Calculated properties

Within ωB97M-V//r²SCAN+rVV10, B₂H₆ adsorbate on non-crystalline SiO₂ with an areal density of 4.1 Si-CH₃ groups per nm² (0.69 intact molecules per nm²) (remark: not checked against measurements; one small patch, and a learned potential made the glass) is found to have an energy of adsorption, negative when adsorption is favorable of -0.38 eV.
atomic I adsorbed on Si-terminated PtSi(011) (axes b < a < c) precovered with 3.8 CH2CHCH2 per nm² (1.58 nm² cell) was studied in r²SCAN+rVV10//rev-vdW-DF2 (remark: the same calculation in rev-vdW-DF2 missed its lab check on clean surfaces), where its Ead (negative = bound) equals -2.51 eV and its change in adsorption energy relative to the clean surface (positive = weaker binding) equals 0.37 eV.
A surface Ir atom (bonded to H and 9 Ir; level with the adsorbate-free surface's top heavy atom; one of 2 alike) beside reacted PH3 (split into PH2 (on Ir) and H (on Ir)) on uncovered (111) face of iridium (θ = 0.98 nm⁻²) was studied in RPBE ΔSCF on r²SCAN+rVV10 geometries (remark: its lab check passed, but had no case like this; other products may be lower), where its binding energy Eb of the iridium 4f7/2 level with respect to the Fermi energy after calibration to one experimental line equals 60.31 eV and its Ir 4f7/2 core-level shift with respect to the substrate line equals -0.50 eV.
the gas-phase dissociative electron attachment e⁻ + Nb(NtBu)(NEt2)2 → Nb(NEt2)2⁻ + NtBu was studied in B2GP-PLYP-D3(BJ)//ωB97X-D3(BJ) (remark: not checked against measurements; the double hybrid and the other functionals disagree; spin-contaminated), where its thermochemical threshold at 0 K equals 5.72 eV.